Calculated properties

We ran G0W0@ωB97X-D3(BJ)//ωB97X-D3(BJ) on gaseous GeOF (name: fluorooxogermanium) (remark: not checked against measurements) and found that its binding energy of the occupied level numbered 1 from the HOMO, degenerate sets counted once is 11.4 eV, its binding energy of the occupied level numbered 2 from the HOMO, degenerate sets counted once is 11.6 eV, its binding energy of the occupied level numbered 3 from the HOMO, degenerate sets counted once is 12.0 eV, its binding energy of the occupied level numbered 4 from the HOMO, degenerate sets counted once is 12.5 eV, its binding energy of the occupied level numbered 5 from the HOMO, degenerate sets counted once is 12.7 eV and its binding energy of the occupied level numbered 6 from the HOMO, degenerate sets counted once is 14.0 eV.
When Ru(CO)5(a) → Ru(CO)4(a) + CO(a) on oxygen-precovered ruthenium (0001) at 10.1 O nm⁻² (lateral cell area: 1.59 nm²) is calculated with RPBE//rev-vdW-DF2 (remark: an adsorbed state may be short-lived), the transition-state energy relative to the adsorbed reactant is 0.09 eV.
When the second intermediate in the aqueous oxidation of the Si-Si bond of Si(OH)F-Si on an edge of a ten-atom cage cut from silicon and capped with H, as on a (100) face (a cluster model of silicon) by peracetic acid with HF (3 further explicit waters, etchant at 1 mol/L, its parts already together, multistep oxidation; at this point: adduct) is calculated with B3LYP-D4/C-PCM, the silicon–silicon separation along the bond to the leaving group is 2.369 Å.
When a W_Al center in ordered AlSb0.5As0.5 [P-4m2, No. 115] (alloy with ordered site occupancies) is calculated with HSE, the nearest-neighbour W–As distance, charge state +1 is 2.48 Å, the off-center displacement of W (charge state +1) is 0.11 Å, the nearest-neighbour W–As distance, charge state 0 is 2.51 Å and the off-center displacement of W (charge state 0) is 0.25 Å.